Computed values

PBE gives GaSi5N8 in P-1, triclinic (far pair) a shortest Ga–Ga distance of 3.948 Å.